First-principles data

## CuNi3Pt2 [#10], (001)-oriented surface, film thickness 6.2 Å
DFT-LDA results
surface energy σ: 2.04 J m⁻²

## ordered Zr0.5Ti0.5Si2 [#38], (010)-oriented surface, film thickness 7.2 Å
r2SCAN meta-GGA results
surface energy σ: 2.02 J m⁻²

## GeSiO4 [P21/c], (001) surface, 9.4 Å film
rigid-ion Morse (force field) results
surface energy σ: 2.06 J m⁻²

## bcc Mo, (111)-oriented surface, film thickness 10.0 Å
PET-OMAD-S (machine-learned potential) results
surface energy σ: 3.22 J m⁻²
lab value: Mo (Im-3m): mean surface energy = 1.96 J/m² (solid at melting point)

## Ti3Cr3S [Cm], (010) surface, 7.6 Å film
DFT-LDA results
remark: doubtful
surface energy σ: 2.04 J m⁻²

## ordered Al0.5Ga0.5As [#8], (010)-oriented surface, film thickness 17.9 Å
r2SCAN meta-GGA results
remark: doubtful: it includes the strain energy of another functional's geometry
surface energy σ: 0.71 J m⁻²

## alpha-LiAlO2 [R-3m], (11-20) surface, 14.0 Å film
PBE+D3(BJ) results
remark: doubtful: it includes the strain energy of another functional's geometry
surface energy σ: 2.78 J m⁻²

## dhcp Al, (0001)-oriented surface, film thickness 7.1 Å
DFT-LDA results
remark: doubtful: it includes the strain energy of another functional's geometry
surface energy σ: 0.95 J m⁻²
lab value: Al (Fm-3m): mean surface energy = 1.1 J/m² (300 K, approximate)

## Mn3Ge [Pm-3m], (111) surface, 6.2 Å film
DFT (PBE) results
remark: doubtful: it includes the strain energy of another functional's geometry
surface energy σ: 1.76 J m⁻²

## omega-Zr [P6/mmm], (0001) surface, 11.5 Å film
DFT (PBE) results
surface energy σ: 2.01 J m⁻²
lab value: Zr (α (hcp), P63/mmc): mean surface energy = 1.9 J/m²

## Zn5HgTe6 [#8], (010)-oriented surface, film thickness 6.5 Å
SevenNet-0 (machine-learned potential) results
surface energy σ: 0.22 J m⁻²

## Co2Fe [#164], (0001)-oriented surface, film thickness 6.1 Å
PBE+D2 results
remark: doubtful: it includes the strain energy of another functional's geometry
surface energy σ: 2.97 J m⁻²

## rutile HfO2 [#136], (001)-oriented surface, film thickness 4.8 Å
PET-OMat-S (machine-learned potential) results
surface energy σ: 2.25 J m⁻²

## Hf2N2O [C2/m], (100) surface, 17.8 Å film
DFT (PBE) results
remark: doubtful: it includes the strain energy of another functional's geometry
surface energy σ: 1.57 J m⁻²

## Sn6CuAu5 [#12], (100)-oriented surface, film thickness 6.6 Å
r2SCAN meta-GGA results
remark: doubtful: it includes the strain energy of another functional's geometry
surface energy σ: 0.66 J m⁻²

## zinc-blende AlP, (110)-oriented surface, film thickness 7.7 Å
DFT (PBE) results
remark: doubtful: it includes the strain energy of another functional's geometry
surface energy σ: 0.92 J m⁻²